| formula | symmetry | system | functional | remark | result |
|---|---|---|---|---|---|
| Ir8BaP4 | I4/m, tetragonal | (110) surface plane, 22.0 Å film | HSE06 | - | N(E) within ~0.2 eV of E_F 0.294 states/eV per atom |
| CuPd6Ba2P | R-3m, rhombohedral | (10-10) surface plane, 7.8 Å film | r²SCAN | - | N(E) within ~0.2 eV of E_F 0.485 states/eV per atom |
| TaGe | P213, cubic | - | r²SCAN | - | N(E) within ~0.2 eV of E_F 0.321 states/eV per atom |
| CuFe3Sc2 | P63/mmc, hexagonal | (10-10) surface plane, 4.2 Å film | HSE06 | - | N(E) within ~0.2 eV of E_F 0.320 states/eV per atom; spin polarization around the Fermi energy -1.34 %; maximum atom-resolved spin moment 3.044 μ_B |
| Zr2N | I41/amd, tetragonal | (001) surface plane, 4.8 Å film | r2SCAN+SOC | - | N(E) within ~0.2 eV of E_F 0.613 states/eV per atom |
| InMgCa | P-62m, hexagonal | (10-10) surface plane, 13.8 Å film | r²SCAN | doubtful | N(E) within ~0.2 eV of E_F 0.557 states/eV per atom |
| AlZnIr2 | Fm-3m, cubic | (110) surface plane, 10.6 Å film | r2SCAN+SOC | doubtful | N(E) within ~0.2 eV of E_F 0.487 states/eV per atom |
| MgHfIr2 | Fm-3m | - | MS1 | - | N(E) within ~0.2 eV of E_F 0.082 states/eV per atom |
| InAuPd4 | C2/m, monoclinic | (010) surface plane, 3.9 Å film | r²SCAN | - | N(E) within ~0.2 eV of E_F 0.691 states/eV per atom |
| V | - | (111) film, about 8 Å thick, with Ti for the outermost V | rVV10+SOC | - | N(E) within ~0.2 eV of E_F 1.553 states/eV per atom; maximum atom-resolved spin moment 0.431 μ_B; largest magnitude of the atomic orbital moment μ_L 0.008 μ_B |
| V2Fe | P-3m1 | - | HSE06 | - | N(E) within ~0.2 eV of E_F 0.255 states/eV per atom |
| Sn2Se3 (tin sesquiselenide) | R-3c, rhombohedral | (0001) surface plane, 9.7 Å film | vdW-DF-cx | - | N(E) within ~0.2 eV of E_F 0.668 states/eV per atom |
| Mo5W4Zr | P4/mmm, tetragonal | (110) surface plane, 8.9 Å film | HSE06 | - | N(E) within ~0.2 eV of E_F 0.612 states/eV per atom |
| Zr4C2TeSe | P-6m2 | (11-20) surface, 3.5 Å film | r²SCAN | - | N(E) within ~0.2 eV of E_F 0.667 states/eV per atom |
| SnCuAuAg | P21/m, monoclinic | (001) surface plane, 10.4 Å film | r²SCAN | - | N(E) within ~0.2 eV of E_F 0.294 states/eV per atom |
| Al3AgNi2 | P4/mmm, tetragonal | (110) surface plane, 4.1 Å film | HSE06 | doubtful | N(E) within ~0.2 eV of E_F 0.368 states/eV per atom |